Relaxed structures from a DFT study of Mn substituting for Si at the (113) twin boundary in C54 TiSi2

They can include metastable forms and reference structures, such as a clean host or a free molecule. Learned potentials proposed many of the starting structures, and made any amorphous part.

A periodic cell (1 Mn, 95 Si and 48 Ti atoms, net moment 1.7 μB), relaxed in r2SCAN with the first 20 atoms held:
144
Lattice="9.5151 0 0 3.6002 7.5218 0 0 0 28.5201" pbc="T T T"
Si 4.846 6.03 0.62
Si 9.604 6.03 0.62
Si 2.332 2.714 0.798
Si 7.089 2.714 0.798
Si 7.17 7.119 0.988
Si 11.927 7.119 0.988
Ti 4.736 3.611 1.325
Ti 9.494 3.611 1.325
Ti 1.089 0.76 1.959
Ti 5.847 0.76 1.959
Si 5.851 3.106 26.731
Si 10.609 3.106 26.731
Si 4.641 5.986 26.879
Si 9.398 5.986 26.879
Ti 3.598 1.864 27.319
Ti 8.355 1.864 27.319
Si 1.187 0.91 28.019
Si 5.945 0.91 28.019
Ti 2.397 4.916 28.019
Ti 7.155 4.916 28.019
Si 2.344 4.866 2.135
Si 7.101 4.866 2.135
Si 3.52 1.892 2.765
Si 8.278 1.893 2.764
Si 4.788 5.919 3.016
Si 9.546 5.919 3.016
Si 5.923 3.069 3.513
Si 10.681 3.069 3.513
Ti 7.134 7.048 3.674
Ti 11.891 7.049 3.672
Ti 3.526 4.157 4.311
Ti 8.282 4.158 4.311
Si 1.117 0.714 4.498
Si 5.875 0.713 4.499
Si 5.919 5.315 5.132
Si 10.676 5.316 5.132
Si 3.565 1.806 5.276
Si 8.32 1.807 5.272
Si 3.587 6.421 5.847
Si 8.346 6.423 5.853
Ti 5.923 2.946 6.055
Ti 10.681 2.947 6.054
Ti 2.337 0.047 6.639
Ti 7.095 0.048 6.639
Si 3.523 4.108 6.857
Si 8.279 4.109 6.855
Si 4.688 1.194 7.435
Si 9.447 1.194 7.425
Si 5.966 5.205 7.628
Si 10.726 5.209 7.628
Si 2.384 2.308 8.185
Si 7.144 2.305 8.185
Ti 3.559 6.363 8.392
Ti 8.315 6.359 8.406
Ti 4.736 3.449 9.013
Ti 9.494 3.452 9
Si 5.907 7.518 9.182
Si 10.661 7.514 9.19
Si 2.33 4.618 9.808
Si 7.091 4.609 9.819
Si 9.509 1.081 9.935
Si 4.77 1.078 9.954
Si 4.789 5.712 10.53
Si 9.552 5.703 10.549
Ti 2.338 2.264 10.72
Ti 7.085 2.253 10.724
Ti 7.137 6.819 11.319
Ti 11.903 6.809 11.329
Si 9.483 3.429 11.565
Si 4.695 3.467 11.591
Si 1.167 0.445 12.065
Si 5.945 0.428 12.143
Si 7.227 4.418 12.448
Si 2.414 4.431 12.534
Si 3.709 1.522 12.618
Si 8.439 1.511 12.617
Ti 4.711 5.661 13.088
Ti 9.499 5.595 13.153
Ti 10.697 2.525 13.716
Ti 5.957 2.595 13.754
Si 7.133 6.635 13.752
Si 11.837 6.599 13.794
Si 3.525 1.448 14.877
Si 8.293 1.47 14.884
Si 6.058 4.811 15.046
Mn 10.911 4.757 15.091
Si 5.996 0.336 15.236
Si 1.177 0.363 15.245
Ti 3.7 3.861 15.593
Ti 8.398 3.894 15.586
Ti 7.303 6.746 16.215
Si 10.772 2.64 16.339
Ti 12.044 6.816 16.264
Si 6.05 2.642 16.386
Si 4.861 5.639 17.024
Si 9.634 5.656 16.98
Si 3.567 1.597 17.264
Si 8.341 1.625 17.281
Si 2.41 4.515 17.684
Si 7.219 4.463 17.774
Ti 1.227 0.487 17.924
Ti 5.993 0.48 17.935
Ti 4.822 3.372 18.548
Ti 9.603 3.369 18.566
Si 7.239 6.811 18.756
Si 11.989 6.823 18.77
Si 2.443 2.209 19.381
Si 7.201 2.216 19.388
Si 4.794 5.718 19.525
Si 9.549 5.732 19.499
Si 4.769 1.107 20.102
Si 9.531 1.105 20.105
Ti 2.424 4.579 20.28
Ti 7.19 4.581 20.31
Ti 6.016 7.478 20.895
Ti 10.77 7.481 20.898
Si 4.825 3.42 21.1
Si 9.58 3.422 21.105
Si 3.656 6.324 21.683
Si 8.424 6.329 21.683
Si 2.384 2.316 21.877
Si 7.139 2.317 21.882
Si 5.964 5.215 22.438
Si 10.726 5.213 22.43
Ti 4.787 1.16 22.649
Ti 9.545 1.158 22.649
Ti 3.608 4.071 23.256
Ti 8.366 4.073 23.256
Si 2.435 0.001 23.439
Si 7.192 0.001 23.44
Si 6.006 2.907 24.066
Si 10.765 2.906 24.063
Si 3.577 6.438 24.201
Si 8.333 6.44 24.2
Si 3.557 1.803 24.78
Si 8.313 1.802 24.779
Ti 6.001 5.255 24.974
Ti 10.759 5.254 24.972
Ti 1.203 0.7 25.584
Ti 5.962 0.7 25.584
Si 3.615 4.062 25.827
Si 8.373 4.061 25.827
Si 7.157 7.058 26.37
Si 11.914 7.058 26.369

A slab (1 Mn, 95 Si and 48 Ti atoms, net moment 3 μB), relaxed in r2SCAN with the first 20 atoms held:
144
Lattice="9.5151 0 0 3.6002 7.5218 0 0 0 40.75" pbc="T T F"
Si 5.832 3.123 18.405
Si 10.589 3.123 18.405
Si 4.633 6.003 18.535
Si 9.391 6.003 18.535
Ti 3.577 1.875 18.972
Ti 8.335 1.875 18.972
Si 1.158 0.936 19.682
Si 5.915 0.936 19.682
Ti 2.395 4.929 19.682
Ti 7.152 4.929 19.682
Si 4.847 6.037 20.796
Si 9.605 6.037 20.796
Si 2.337 2.722 20.983
Si 7.095 2.722 20.983
Si 7.171 7.128 21.169
Si 11.928 7.128 21.169
Ti 4.743 3.61 21.492
Ti 9.501 3.61 21.492
Ti 1.103 0.764 22.145
Ti 5.861 0.764 22.145
Si 5.85 4.88 6.491
Si 4.932 1.083 6.823
Si 7.331 1.37 6.834
Si 4.746 7.022 6.845
Si 2.55 1.423 6.959
Mn 9.742 1.797 7.014
Ti 3.712 3.726 7.285
Ti 8.162 3.922 7.347
Si 10.716 4.117 7.416
Ti 7.146 6.694 7.899
Ti 11.95 6.699 7.854
Si 5.952 2.9 8.112
Si 9.463 5.728 8.589
Si 4.843 5.52 8.719
Si 8.384 1.504 9.022
Si 3.628 1.565 9.043
Ti 1.237 0.422 9.544
Ti 5.99 0.513 9.529
Si 2.486 4.469 9.461
Si 7.151 4.526 9.518
Ti 9.579 3.404 10.108
Ti 4.795 3.381 10.291
Si 7.225 6.827 10.45
Si 11.967 6.781 10.391
Si 2.36 2.219 11.008
Si 7.172 2.236 11.026
Si 9.54 5.728 11.141
Si 4.765 5.743 11.223
Si 9.516 1.089 11.728
Si 4.763 1.105 11.762
Ti 2.417 4.581 11.974
Ti 7.175 4.589 12.008
Ti 10.771 7.484 12.54
Ti 6.001 7.494 12.563
Si 9.575 3.42 12.713
Si 4.818 3.424 12.806
Si 8.419 6.341 13.341
Si 3.637 6.337 13.358
Si 2.354 2.329 13.535
Si 7.119 2.312 13.541
Si 5.943 5.23 14.113
Si 10.699 5.22 14.089
Ti 4.765 1.168 14.309
Ti 9.523 1.176 14.292
Ti 3.586 4.083 14.926
Ti 8.353 4.077 14.9
Si 2.417 0.015 15.106
Si 7.175 0.009 15.093
Si 5.993 2.914 15.726
Si 10.748 2.91 15.721
Si 8.317 6.447 15.859
Si 3.565 6.451 15.868
Si 3.537 1.817 16.438
Si 8.299 1.81 16.433
Ti 5.987 5.264 16.637
Ti 10.746 5.264 16.626
Ti 1.19 0.714 17.247
Ti 5.948 0.713 17.244
Si 3.605 4.074 17.49
Si 8.364 4.074 17.48
Si 7.145 7.069 18.029
Si 11.9 7.069 18.03
Si 2.359 4.873 22.314
Si 7.116 4.873 22.313
Si 3.531 1.902 22.947
Si 8.288 1.903 22.947
Si 4.797 5.929 23.192
Si 9.555 5.929 23.192
Si 5.938 3.076 23.69
Si 10.696 3.077 23.69
Ti 7.149 7.059 23.849
Ti 11.906 7.059 23.85
Ti 3.537 4.167 24.487
Ti 8.294 4.167 24.487
Si 1.135 0.722 24.682
Si 5.893 0.722 24.681
Si 5.936 5.321 25.294
Si 10.693 5.321 25.294
Si 3.59 1.814 25.456
Si 8.347 1.814 25.456
Si 3.602 6.434 26.025
Si 8.359 6.434 26.025
Ti 5.944 2.955 26.239
Ti 10.702 2.955 26.239
Ti 2.353 0.064 26.827
Ti 7.111 0.064 26.827
Si 3.537 4.113 27.023
Si 8.294 4.113 27.023
Si 4.708 1.211 27.62
Si 9.466 1.211 27.62
Si 5.956 5.232 27.771
Si 10.713 5.232 27.771
Si 2.409 2.305 28.387
Si 7.166 2.305 28.387
Ti 3.584 6.38 28.567
Ti 8.341 6.38 28.567
Ti 4.761 3.462 29.155
Ti 9.518 3.462 29.155
Si 5.946 7.505 29.391
Si 10.703 7.505 29.391
Si 2.343 4.603 29.873
Si 7.101 4.603 29.873
Si 4.792 1.081 30.144
Si 9.55 1.081 30.144
Si 4.756 5.742 30.722
Si 9.514 5.742 30.722
Ti 2.425 2.243 30.959
Ti 7.182 2.243 30.959
Ti 7.084 6.908 31.614
Ti 11.841 6.908 31.614
Si 4.835 3.433 31.695
Si 9.592 3.433 31.695
Si 2.54 4.46 32.239
Si 7.297 4.46 32.239
Si 1.027 0.502 32.33
Si 5.785 0.502 32.331
Si 3.874 1.882 33.248
Si 8.632 1.882 33.248
Ti 4.718 5.644 33.245
Ti 9.476 5.644 33.245
Ti 1.47 2.779 33.713
Ti 6.228 2.779 33.713
Si 7.046 5.503 34.253
Si 11.804 5.503 34.253

A slab (96 Si and 48 Ti atoms), relaxed in r2SCAN with the first 20 atoms held:
144
Lattice="9.5151 0 0 3.6002 7.5218 0 0 0 40.75" pbc="T T F"
Si 5.832 3.123 18.405
Si 10.589 3.123 18.405
Si 4.633 6.003 18.535
Si 9.391 6.003 18.535
Ti 3.577 1.875 18.972
Ti 8.335 1.875 18.972
Si 1.158 0.936 19.682
Si 5.915 0.936 19.682
Ti 2.395 4.929 19.682
Ti 7.152 4.929 19.682
Si 4.847 6.037 20.796
Si 9.605 6.037 20.796
Si 2.337 2.722 20.983
Si 7.095 2.722 20.983
Si 7.171 7.128 21.169
Si 11.928 7.128 21.169
Ti 4.743 3.61 21.492
Ti 9.501 3.61 21.492
Ti 1.103 0.764 22.145
Ti 5.861 0.764 22.145
Si 6.049 4.728 6.452
Si 4.87 1.143 6.802
Si 4.757 6.72 6.765
Si 7.301 1.288 6.859
Si 2.474 1.479 6.917
Si 9.698 1.619 7.218
Ti 3.778 3.782 7.271
Ti 8.294 3.775 7.356
Si 10.812 4.122 7.44
Ti 7.15 6.713 7.858
Ti 12.015 6.699 7.883
Si 6 2.885 8.121
Si 9.492 5.732 8.528
Si 4.914 5.512 8.785
Si 3.612 1.593 8.998
Si 8.323 1.482 9.132
Ti 1.228 0.438 9.504
Ti 5.964 0.499 9.536
Si 2.506 4.463 9.468
Si 7.205 4.519 9.493
Ti 9.591 3.401 10.111
Ti 4.816 3.385 10.278
Si 11.973 6.75 10.42
Si 7.223 6.833 10.427
Si 2.368 2.213 11.002
Si 7.131 2.234 11.077
Si 9.54 5.735 11.126
Si 4.765 5.731 11.249
Si 9.513 1.085 11.723
Si 4.755 1.107 11.763
Ti 2.418 4.576 11.977
Ti 7.177 4.594 12.001
Ti 10.771 7.487 12.547
Ti 6.004 7.494 12.559
Si 9.572 3.421 12.71
Si 4.821 3.424 12.802
Si 8.424 6.341 13.335
Si 3.632 6.338 13.366
Si 2.352 2.331 13.533
Si 7.121 2.311 13.56
Si 5.95 5.228 14.112
Si 10.697 5.22 14.089
Ti 4.765 1.169 14.31
Ti 9.524 1.175 14.291
Ti 3.588 4.082 14.925
Ti 8.355 4.078 14.902
Si 2.417 0.016 15.103
Si 7.176 0.008 15.096
Si 5.989 2.915 15.732
Si 10.749 2.909 15.72
Si 3.567 6.45 15.872
Si 8.316 6.449 15.857
Si 3.537 1.816 16.438
Si 8.3 1.81 16.434
Ti 5.988 5.266 16.635
Ti 10.745 5.263 16.627
Ti 1.191 0.714 17.247
Ti 5.948 0.713 17.244
Si 3.605 4.074 17.489
Si 8.364 4.073 17.48
Si 7.146 7.068 18.029
Si 11.9 7.068 18.03
Si 2.359 4.873 22.314
Si 7.117 4.873 22.314
Si 3.531 1.902 22.947
Si 8.288 1.903 22.947
Si 4.798 5.929 23.192
Si 9.556 5.929 23.192
Si 5.938 3.077 23.69
Si 10.696 3.077 23.69
Ti 7.15 7.059 23.85
Ti 11.907 7.059 23.85
Ti 3.537 4.167 24.488
Ti 8.295 4.168 24.487
Si 1.135 0.722 24.682
Si 5.893 0.722 24.682
Si 5.936 5.322 25.295
Si 10.694 5.322 25.295
Si 3.59 1.814 25.456
Si 8.348 1.814 25.456
Si 3.603 6.434 26.025
Si 8.36 6.434 26.025
Ti 5.945 2.955 26.239
Ti 10.703 2.955 26.239
Ti 2.354 0.064 26.827
Ti 7.112 0.064 26.827
Si 3.538 4.114 27.023
Si 8.296 4.114 27.023
Si 4.709 1.211 27.621
Si 9.467 1.211 27.621
Si 5.957 5.233 27.771
Si 10.715 5.233 27.771
Si 2.409 2.306 28.387
Si 7.167 2.306 28.387
Ti 3.585 6.381 28.567
Ti 8.343 6.381 28.567
Ti 4.762 3.463 29.155
Ti 9.519 3.463 29.155
Si 5.947 7.506 29.391
Si 10.705 7.506 29.391
Si 2.344 4.604 29.873
Si 7.102 4.604 29.873
Si 4.794 1.082 30.145
Si 9.551 1.082 30.145
Si 4.758 5.743 30.723
Si 9.515 5.743 30.723
Ti 2.426 2.244 30.959
Ti 7.184 2.244 30.959
Ti 7.085 6.909 31.614
Ti 11.843 6.909 31.614
Si 4.836 3.435 31.696
Si 9.594 3.435 31.696
Si 2.541 4.461 32.239
Si 7.299 4.461 32.239
Si 1.029 0.503 32.331
Si 5.787 0.503 32.331
Si 3.876 1.883 33.249
Si 8.633 1.883 33.248
Ti 4.72 5.645 33.245
Ti 9.478 5.645 33.245
Ti 1.472 2.78 33.714
Ti 6.229 2.78 33.714
Si 7.048 5.505 34.253
Si 11.806 5.505 34.253

A slab (1 Mn, 95 Si and 48 Ti atoms, net moment 2.9 μB), relaxed in r2SCAN with the first 20 atoms held:
144
Lattice="9.5151 0 0 3.6002 7.5218 0 0 0 40.75" pbc="T T F"
Si 5.832 3.123 18.405
Si 10.589 3.123 18.405
Si 4.633 6.003 18.535
Si 9.391 6.003 18.535
Ti 3.577 1.875 18.972
Ti 8.335 1.875 18.972
Si 1.158 0.936 19.682
Si 5.915 0.936 19.682
Ti 2.395 4.929 19.682
Ti 7.152 4.929 19.682
Si 4.847 6.037 20.796
Si 9.605 6.037 20.796
Si 2.337 2.722 20.983
Si 7.095 2.722 20.983
Si 7.171 7.128 21.169
Si 11.928 7.128 21.169
Ti 4.743 3.61 21.492
Ti 9.501 3.61 21.492
Ti 1.103 0.764 22.145
Ti 5.861 0.764 22.145
Si 6.114 4.687 6.384
Si 10.631 4.786 6.564
Mn 2.286 1.279 6.685
Si 4.77 6.593 6.73
Si 4.733 1.29 6.751
Si 7.184 1.27 6.851
Ti 8.338 3.787 7.288
Ti 3.659 3.899 7.273
Ti 11.995 6.692 7.849
Ti 7.199 6.701 7.864
Si 10.771 2.866 8.108
Si 5.951 2.958 8.066
Si 9.563 5.667 8.561
Si 4.917 5.526 8.825
Si 3.542 1.62 8.885
Si 8.405 1.566 8.893
Ti 1.214 0.474 9.516
Ti 5.941 0.508 9.485
Si 2.412 4.499 9.454
Si 7.2 4.519 9.459
Ti 9.548 3.396 10.223
Ti 4.798 3.385 10.259
Si 11.95 6.818 10.388
Si 7.218 6.852 10.413
Si 2.4 2.207 11.034
Si 7.173 2.204 10.986
Si 9.535 5.752 11.147
Si 4.753 5.732 11.254
Si 4.758 1.109 11.745
Si 9.514 1.092 11.735
Ti 2.41 4.584 11.984
Ti 7.176 4.581 11.982
Ti 10.763 7.485 12.548
Ti 6.006 7.495 12.557
Si 4.821 3.419 12.791
Si 9.574 3.417 12.768
Si 8.409 6.339 13.333
Si 3.624 6.34 13.367
Si 2.36 2.324 13.543
Si 7.12 2.318 13.524
Si 5.948 5.226 14.101
Si 10.695 5.224 14.098
Ti 4.769 1.166 14.304
Ti 9.523 1.169 14.299
Ti 3.587 4.084 14.922
Ti 8.345 4.08 14.911
Si 2.418 0.014 15.101
Si 7.174 0.012 15.095
Si 5.995 2.911 15.72
Si 10.746 2.913 15.725
Si 3.566 6.45 15.873
Si 8.32 6.45 15.857
Si 3.54 1.815 16.437
Si 8.298 1.812 16.436
Ti 5.99 5.263 16.632
Ti 10.746 5.264 16.632
Ti 1.192 0.715 17.247
Ti 5.947 0.713 17.244
Si 3.605 4.074 17.487
Si 8.364 4.074 17.484
Si 7.146 7.068 18.027
Si 11.9 7.069 18.03
Si 2.359 4.873 22.313
Si 7.117 4.873 22.313
Si 3.531 1.902 22.946
Si 8.288 1.902 22.946
Si 4.798 5.929 23.192
Si 9.556 5.929 23.193
Si 5.939 3.076 23.69
Si 10.696 3.076 23.69
Ti 7.15 7.059 23.85
Ti 11.908 7.059 23.849
Ti 3.538 4.167 24.487
Ti 8.295 4.167 24.487
Si 1.136 0.722 24.682
Si 5.894 0.722 24.681
Si 5.937 5.321 25.294
Si 10.695 5.321 25.294
Si 3.591 1.814 25.456
Si 8.349 1.814 25.456
Si 3.603 6.433 26.025
Si 8.361 6.433 26.025
Ti 5.946 2.954 26.238
Ti 10.704 2.954 26.238
Ti 2.355 0.063 26.826
Ti 7.113 0.063 26.826
Si 3.539 4.113 27.023
Si 8.297 4.113 27.023
Si 4.711 1.21 27.62
Si 9.468 1.21 27.62
Si 5.958 5.232 27.771
Si 10.716 5.232 27.771
Si 2.411 2.305 28.387
Si 7.168 2.305 28.387
Ti 3.587 6.38 28.566
Ti 8.344 6.38 28.566
Ti 4.763 3.462 29.154
Ti 9.521 3.462 29.154
Si 5.949 7.505 29.391
Si 10.706 7.505 29.391
Si 2.346 4.603 29.872
Si 7.103 4.603 29.872
Si 4.795 1.081 30.144
Si 9.553 1.081 30.144
Si 4.759 5.742 30.722
Si 9.517 5.742 30.722
Ti 2.428 2.243 30.958
Ti 7.185 2.243 30.958
Ti 7.087 6.908 31.613
Ti 11.845 6.908 31.613
Si 4.838 3.433 31.695
Si 9.596 3.433 31.695
Si 2.543 4.46 32.239
Si 7.301 4.46 32.239
Si 1.031 0.502 32.33
Si 5.788 0.502 32.33
Si 3.877 1.882 33.247
Si 8.635 1.882 33.247
Ti 4.722 5.644 33.244
Ti 9.48 5.644 33.244
Ti 1.473 2.779 33.713
Ti 6.231 2.779 33.713
Si 7.05 5.505 34.252
Si 11.808 5.504 34.252

A slab (1 Mn, 95 Si and 48 Ti atoms, net moment 3.7 μB), relaxed in r2SCAN with the first 20 atoms held:
144
Lattice="9.5151 0 0 3.6002 7.5218 0 0 0 40.75" pbc="T T F"
Si 5.832 3.123 18.405
Si 10.589 3.123 18.405
Si 4.633 6.003 18.535
Si 9.391 6.003 18.535
Ti 3.577 1.875 18.972
Ti 8.335 1.875 18.972
Si 1.158 0.936 19.682
Si 5.915 0.936 19.682
Ti 2.395 4.929 19.682
Ti 7.152 4.929 19.682
Si 4.847 6.037 20.796
Si 9.605 6.037 20.796
Si 2.337 2.722 20.983
Si 7.095 2.722 20.983
Si 7.171 7.128 21.169
Si 11.928 7.128 21.169
Ti 4.743 3.61 21.492
Ti 9.501 3.61 21.492
Ti 1.103 0.764 22.145
Ti 5.861 0.764 22.145
Si 10.905 4.736 6.541
Si 5.922 4.983 6.593
Si 9.232 1.411 6.663
Mn 2.097 0.791 6.758
Si 4.633 1.239 6.807
Si 9.658 6.762 6.787
Ti 3.68 3.775 7.286
Ti 8.422 3.999 7.264
Ti 12.038 6.739 7.839
Ti 7.353 6.612 7.946
Si 6.104 2.839 7.973
Si 10.758 2.812 8.031
Si 4.848 5.687 8.593
Si 8.189 1.673 8.774
Si 9.726 5.548 8.816
Si 3.457 1.539 8.898
Si 2.453 4.498 9.423
Ti 1.146 0.522 9.546
Ti 5.921 0.506 9.478
Si 7.164 4.485 9.477
Ti 4.798 3.365 10.182
Ti 9.566 3.368 10.233
Si 7.194 6.818 10.446
Si 11.951 6.857 10.387
Si 2.4 2.208 11.045
Si 7.166 2.195 11.018
Si 4.779 5.728 11.15
Si 9.514 5.717 11.242
Si 4.748 1.103 11.737
Si 9.487 1.117 11.753
Ti 2.419 4.586 11.971
Ti 7.175 4.571 11.998
Ti 5.996 7.487 12.558
Ti 10.761 7.489 12.551
Si 4.814 3.422 12.752
Si 9.576 3.419 12.782
Si 3.647 6.338 13.331
Si 8.381 6.344 13.361
Si 2.36 2.318 13.542
Si 7.111 2.322 13.536
Si 5.936 5.222 14.098
Si 10.71 5.222 14.097
Ti 4.765 1.169 14.302
Ti 9.524 1.165 14.306
Ti 3.588 4.081 14.912
Ti 8.341 4.083 14.918
Si 2.418 0.011 15.102
Si 7.173 0.013 15.098
Si 5.988 2.911 15.722
Si 10.746 2.912 15.724
Si 3.562 6.45 15.857
Si 8.323 6.449 15.871
Si 3.538 1.813 16.437
Si 8.294 1.814 16.436
Ti 5.987 5.262 16.631
Ti 10.746 5.263 16.63
Ti 1.187 0.713 17.245
Ti 5.947 0.713 17.245
Si 3.605 4.074 17.485
Si 8.363 4.073 17.486
Si 7.142 7.069 18.029
Si 11.902 7.067 18.027
Si 2.359 4.873 22.314
Si 7.116 4.873 22.313
Si 3.53 1.902 22.946
Si 8.288 1.902 22.947
Si 4.797 5.928 23.193
Si 9.555 5.928 23.192
Si 5.938 3.076 23.69
Si 10.695 3.076 23.69
Ti 7.149 7.059 23.85
Ti 11.906 7.059 23.85
Ti 3.537 4.167 24.487
Ti 8.294 4.167 24.487
Si 1.134 0.722 24.682
Si 5.892 0.722 24.682
Si 5.935 5.321 25.295
Si 10.693 5.321 25.295
Si 3.589 1.814 25.456
Si 8.347 1.814 25.456
Si 3.601 6.434 26.025
Si 8.359 6.434 26.025
Ti 5.944 2.955 26.239
Ti 10.702 2.955 26.239
Ti 2.353 0.064 26.827
Ti 7.11 0.064 26.827
Si 3.537 4.113 27.023
Si 8.294 4.113 27.023
Si 4.708 1.211 27.62
Si 9.466 1.211 27.621
Si 5.955 5.232 27.771
Si 10.713 5.232 27.771
Si 2.408 2.306 28.387
Si 7.165 2.306 28.387
Ti 3.583 6.38 28.567
Ti 8.341 6.38 28.567
Ti 4.76 3.462 29.155
Ti 9.517 3.462 29.155
Si 5.945 7.505 29.391
Si 10.703 7.505 29.391
Si 2.342 4.604 29.873
Si 7.1 4.604 29.873
Si 4.791 1.081 30.145
Si 9.549 1.081 30.145
Si 4.755 5.742 30.722
Si 9.513 5.742 30.722
Ti 2.424 2.243 30.959
Ti 7.182 2.243 30.959
Ti 7.083 6.908 31.614
Ti 11.841 6.909 31.614
Si 4.834 3.434 31.695
Si 9.591 3.434 31.695
Si 2.539 4.46 32.239
Si 7.296 4.46 32.239
Si 1.027 0.502 32.331
Si 5.784 0.502 32.331
Si 3.873 1.882 33.248
Si 8.631 1.882 33.248
Ti 4.718 5.644 33.245
Ti 9.475 5.644 33.245
Ti 1.469 2.779 33.714
Ti 6.227 2.779 33.714
Si 7.045 5.504 34.253
Si 11.803 5.504 34.253

A slab (1 Mn, 95 Si and 48 Ti atoms, net moment 2.4 μB), relaxed in r2SCAN with the first 20 atoms held:
144
Lattice="9.5151 0 0 3.6002 7.5218 0 0 0 40.75" pbc="T T F"
Si 5.832 3.123 18.405
Si 10.589 3.123 18.405
Si 4.633 6.003 18.535
Si 9.391 6.003 18.535
Ti 3.577 1.875 18.972
Ti 8.335 1.875 18.972
Si 1.158 0.936 19.682
Si 5.915 0.936 19.682
Ti 2.395 4.929 19.682
Ti 7.152 4.929 19.682
Si 4.847 6.037 20.796
Si 9.605 6.037 20.796
Si 2.337 2.722 20.983
Si 7.095 2.722 20.983
Si 7.171 7.128 21.169
Si 11.928 7.128 21.169
Ti 4.743 3.61 21.492
Ti 9.501 3.61 21.492
Ti 1.103 0.764 22.145
Ti 5.861 0.764 22.145
Si 8.31 1.374 6.554
Si 5.975 4.752 6.735
Si 10.754 4.714 6.788
Si 1.15 0.276 7.043
Si 5.962 0.273 7.046
Ti 8.384 3.822 7.304
Ti 3.635 3.857 7.373
Ti 7.215 6.803 7.78
Ti 11.964 6.737 7.899
Si 1.258 2.565 7.965
Si 6.054 2.61 7.998
Si 4.79 5.722 8.596
Si 9.525 5.717 8.595
Si 3.543 1.639 8.787
Si 8.347 1.566 8.931
Si 2.398 4.503 9.437
Si 7.167 4.473 9.403
Ti 1.202 0.478 9.675
Ti 5.97 0.488 9.668
Ti 4.803 3.361 10.205
Ti 9.574 3.351 10.211
Si 7.21 6.828 10.367
Si 11.966 6.816 10.428
Si 2.473 2.216 10.995
Si 7.188 2.23 11.034
Si 4.761 5.72 11.159
Si 9.519 5.727 11.155
Si 4.73 1.105 11.771
Si 9.502 1.111 11.789
Ti 7.161 4.589 11.947
Ti 2.405 4.572 11.972
Ti 5.987 7.482 12.541
Ti 10.74 7.488 12.553
Si 4.801 3.423 12.763
Si 9.562 3.429 12.766
Si 3.638 6.333 13.342
Si 8.398 6.333 13.335
Si 2.359 2.323 13.525
Si 7.122 2.326 13.537
Si 5.946 5.219 14.088
Si 10.699 5.225 14.094
Ti 4.768 1.167 14.313
Ti 9.525 1.167 14.319
Ti 3.587 4.078 14.918
Ti 8.347 4.081 14.92
Si 2.417 0.011 15.094
Si 7.174 0.013 15.099
Si 5.989 2.917 15.717
Si 10.75 2.916 15.715
Si 3.559 6.448 15.859
Si 8.315 6.45 15.857
Si 3.535 1.814 16.439
Si 8.293 1.817 16.44
Ti 5.987 5.264 16.628
Ti 10.745 5.263 16.631
Ti 1.187 0.714 17.244
Ti 5.944 0.715 17.244
Si 3.605 4.074 17.486
Si 8.362 4.074 17.488
Si 7.143 7.067 18.029
Si 11.9 7.067 18.029
Si 2.359 4.873 22.314
Si 7.117 4.874 22.314
Si 3.531 1.902 22.947
Si 8.289 1.901 22.947
Si 4.797 5.928 23.193
Si 9.556 5.929 23.193
Si 5.937 3.077 23.688
Si 10.694 3.078 23.69
Ti 7.149 7.058 23.85
Ti 11.907 7.059 23.852
Ti 3.537 4.166 24.49
Ti 8.295 4.167 24.488
Si 1.135 0.722 24.679
Si 5.893 0.722 24.681
Si 5.935 5.321 25.296
Si 10.692 5.324 25.296
Si 3.59 1.815 25.456
Si 8.346 1.814 25.457
Si 3.603 6.434 26.029
Si 8.362 6.436 26.026
Ti 5.943 2.955 26.232
Ti 10.701 2.957 26.236
Ti 2.354 0.062 26.817
Ti 7.113 0.064 26.828
Si 3.54 4.112 27.028
Si 8.294 4.115 27.024
Si 4.709 1.214 27.627
Si 9.468 1.212 27.627
Si 5.96 5.228 27.773
Si 10.716 5.237 27.774
Si 2.41 2.295 28.381
Si 7.166 2.308 28.372
Ti 3.589 6.378 28.578
Ti 8.342 6.384 28.571
Ti 4.76 3.458 29.166
Ti 9.523 3.463 29.155
Si 5.924 7.516 29.364
Si 10.725 7.512 29.399
Si 2.377 4.572 29.844
Si 7.104 4.61 29.878
Si 4.801 1.091 30.17
Si 9.575 1.083 30.165
Si 4.775 5.716 30.742
Si 9.547 5.745 30.713
Ti 7.138 2.258 30.923
Ti 2.403 2.233 30.957
Ti 7.137 6.841 31.466
Ti 11.894 6.911 31.623
Si 4.791 3.421 31.696
Si 9.467 3.405 31.68
Si 2.282 4.466 32.223
Si 7.238 4.481 32.289
Si 1.132 0.551 32.438
Si 5.825 0.57 32.408
Si 8.434 1.717 33.111
Ti 9.504 5.681 33.234
Ti 4.79 5.645 33.279
Mn 3.471 0.818 33.633
Ti 6.114 2.841 33.777
Ti 10.654 2.837 33.794
Si 3.639 3.299 34.003
Si 11.875 5.428 34.349
Si 7.136 5.697 34.26
